First-principles data

* cleavage of nitrogen from surface-bound HCN, with CH and N both staying adsorbed, on CoSi2(111) terminated by silicon: harmonic transition-state theory on rev-vdW-DF2 (remark: this method missed its lab check on barriers; the surface itself rearranges) log10 kb (s⁻¹ per site, unit coverages) at 300 °C 6.9
* dissociation step H2(a) → 2 H(a) over Mo(110) with an adlayer of 2.7 N(CH3)2 per nm², slab cell with a surface area of 1.12 nm²: harmonic transition-state theory on rev-vdW-DF2 (remark: this method missed its lab check on clean surfaces' barriers) log10 kb (s⁻¹ per site, unit coverages) at 300 °C 4.0, base-10 logarithm of the reaction probability per incident gas molecule at 300 °C, if not blocked by the layer 0.0
* reaction Al(C2H5)(EtCp)* → Al(C2H5)* + (EtCp)* on Al/Co-terminated CoAl(110): harmonic transition-state theory on RPBE//rev-vdW-DF2 (remark: the saddle has no imaginary mode on a rigid slab) log10 kb (s⁻¹ per site, unit coverages) at 300 °C 7.1
* reaction W((CH3)3CN)(N(CH3)2)* → W((CH3)3CN)* + N(CH3)2* on W(110): harmonic transition-state theory on r²SCAN+rVV10//rev-vdW-DF2 (remark: the same calculation in rev-vdW-DF2 missed its lab check on barriers; a bond is so stretched that an adsorbate may be little more than its pieces; a ligand is bound by another atom than usual) log10 kb (s⁻¹ per site, unit coverages) at 300 °C 2.8
* the reaction SiH3SiH2* → SiH3* + SiH2* on Si-terminated Mo3Si(110): harmonic transition-state theory on optB88-vdW//rev-vdW-DF2 (remark: the same calculation in rev-vdW-DF2 missed its lab check on barriers) log10 kb (s⁻¹ per site, unit coverages) at 300 °C 7.4
* Br loss from SiBr2I2* to give SiBrI2* and Br* on the Si-terminated (210) facet of TiSi (axis convention b < c < a): harmonic transition-state theory on r²SCAN+rVV10//rev-vdW-DF2 (remark: the same calculation in rev-vdW-DF2 missed its lab check on barriers; an earlier saddle may be higher; it probably has a faster way to split; the saddle is mainly another motion than the bond's breaking) log10 kb (s⁻¹ per site, unit coverages) at 300 °C 2.7, log10 of the probability of reaction per surface impingement from the gas at 300 °C 0.0
* SiH3SiHSiH3* decomposition to SiH3SiH* + SiH3* on an Si-terminated MnP-type RhSi(011) slab with axes labelled so that b < a < c: harmonic transition-state theory on optB88-vdW//rev-vdW-DF2 (remark: the same calculation in rev-vdW-DF2 missed its lab check on barriers) log10 kb (s⁻¹ per site, unit coverages) at 300 °C 3.7
* cleavage of hydrogen from surface-bound CH3C(CH3)N, with CH3C(CH2)N and H both staying adsorbed, on TaSi2(10-12) terminated by silicon: harmonic transition-state theory on rev-vdW-DF2 (remark: this method missed its lab check on barriers; the surface itself rearranges) log10 kb (s⁻¹ per site, unit coverages) at 300 °C 3.2
* SiClF3(a) → SiF3(a) + Cl(a) step on the C49-TiSi2(021) slab terminated by Si (bulk cell with a < c < b): harmonic transition-state theory on RPBE//rev-vdW-DF2 (remark: the saddle is mainly another motion than the bond's breaking) log10 kb (s⁻¹ per site, unit coverages) at 300 °C 0.5, log10 of the probability of reaction per surface impingement from the gas at 300 °C -11.6
* elementary step Si2Cl6* → SiCl2SiCl3* + Cl* at the Co/Si-terminated (100) surface of CoSi: harmonic transition-state theory on rev-vdW-DF2 (remark: this method missed its lab check on barriers; an adsorbate has partly split) log10 kb (s⁻¹ per site, unit coverages) at 300 °C 3.6
* the reaction CH3CH2CH3* → CH3CH2CH2* + H* on Ru(10-15): harmonic transition-state theory on RPBE//rev-vdW-DF2 log10 kb (s⁻¹ per site, unit coverages) at 300 °C 4.3, log10 of the probability of reaction per surface impingement from the gas at 300 °C -10.3
* acetylacetonate release SiH3OC(CH3)(CHC(CH3)(O))* → acac* + SiH3* on mixed Ni/Si-terminated NiSi(111), acac: acetylacetonate: harmonic transition-state theory on RPBE//rev-vdW-DF2 log10 kb (s⁻¹ per site, unit coverages) at 300 °C -0.6, log10 of the probability of reaction per surface impingement from the gas at 300 °C -7.7
* the reaction Al(CH3)3* + RhCl(CO)2* → Al(CH3)3Cl* + Rh(CO)2* on Rh(111): harmonic transition-state theory on optB88-vdW//rev-vdW-DF2 (remark: the same calculation in rev-vdW-DF2 missed its lab check on barriers; a pose with a barely broken bond is lower; only an estimate, as no saddle converged) log10 kb (s⁻¹ per site, unit coverages) at 300 °C 11.9
* ligand dissociation (Al(CH3CH(CH2)CH3)3Cl* → Al(CH3CH(CH2)CH3)2Cl* + CH3CH(CH2)CH3*) on the Al/Rh termination of RhAl(110): harmonic transition-state theory on rev-vdW-DF2 (remark: this method missed its lab check on barriers; an adsorbate has partly split) log10 kb (s⁻¹ per site, unit coverages) at 300 °C 0.8
* reaction cyclo[CCHCHCHCH]* → cyclo[CCCHCHCH]* + H* on Al/Sc-terminated Al3Sc(111) precovered with 13.8 Al per nm², slab cell with a surface area of 1.16 nm²: harmonic transition-state theory on rev-vdW-DF2 (remark: this method missed its lab check on clean surfaces' barriers; the surface itself rearranges; an adsorbed state may be short-lived) log10 kb (s⁻¹ per site, unit coverages) at 300 °C 6.8
* the reaction SiI3N(C(CH3)(NCH3))(CH3)* → Me-amd* + SiI3* on Sc/Si-terminated ScSi(010) (axes c < a < b), Me-amd: N,N'-dimethylacetamidinate: harmonic transition-state theory on optB88-vdW//rev-vdW-DF2 (remark: the same calculation in rev-vdW-DF2 missed its lab check on barriers; the program warned about an electronic state; it probably has a faster way to split; only an estimate, as no saddle converged; a reactant or product has no intact minimum) log10 kb (s⁻¹ per site, unit coverages) at 300 °C -15.7